{"compound": "In-Ga-Zn oxide (amorphous, 10:1:1 metal atomic ratio)", "system": "In atom (bonded to 5 O and 1 H; to 6 O without the defect; 2.13 Å from the defect) at an O vacancy holding two H (charge 0; as two H on metals; the missing O was bonded to 4 In; nearest metals In at 2.1 Å, In at 2.2 Å, In at 2.3 Å, In at 2.3 Å and In at 3.4 Å)", "method": "r²SCAN", "remark": "not checked against measurements; a learned potential made the glass; with the core hole its sign may differ", "initial-state In 1s binding-energy shift (relative to its element's mean in the defect-free film) [eV]": 0.27, "initial-state In 1s binding-energy shift (relative to the same atom without the defect) [eV]": 0.33}
{"compound": "gaseous GeBr2I2⁺", "system": "doublet, cation of: dibromodiiodogermane", "method": "ωB97X-D3(BJ)", "zero-point energy [eV]": 0.100, "lowest harmonic wavenumber [cm-1]": 56, "highest harmonic wavenumber [cm-1]": 395}
{"compound": "amorphous gallium-zinc oxide (1:2 Ga:Zn)", "system": "Zn atom (neighbours O at 1.96, 2.08 and 2.08 Å; nearest metal Zn at 2.75 Å; 1.72 Å from the defect) with the most spin in its sphere at an O vacancy (charge +1; the missing O was bonded to 1 Ga and 2 Zn; nearest metals Zn at 1.7 Å, Ga at 1.9 Å, Zn at 2.5 Å, Zn at 3.4 Å and Zn at 3.4 Å)", "method": "LAK on r²SCAN geometries", "remark": "a learned potential made the glass; this form is never the stable one in HSE06", "net s spin on the atom (in its PAW sphere) [electrons]": 0.077, "net p spin on the atom (in its PAW sphere) [electrons]": 0.059, "net d spin on the atom (in its PAW sphere) [electrons]": -0.006}
{"compound": "adsorbed SiCl3OC(CH3)(CHC(CH3)(O)) on CoSi2(110) with Co/Si termination", "method": "detailed balance with unit sticking on optB88-vdW//rev-vdW-DF2", "remark": "the same calculation in rev-vdW-DF2 missed its lab check on binding energies; a lower, chelated state may have been missed", "log10 of the desorption rate constant in s⁻¹ (200 °C)": -0.2, "log10 of the desorption rate constant in s⁻¹ (300 °C)": 3.3, "log10 of the desorption rate constant in s⁻¹ (400 °C)": 5.7}